Task: estimate the r²SCAN+rVV10 result for monoclinic (P21/c) ZrO2 with Bi on 18.8% of the cation sites and compensating vacancies on 4.69% of the O sites (stress-free, one quasi-random Zr26Bi6O61 cell).
Answer: effective coordination number of Bi 5.6, mean bond length of Bi 2.273 Å, effective coordination number of Zr 6.5, mean bond length of Zr 2.144 Å, effective coordination number of O 3.3 and mean bond length of O 2.160 Å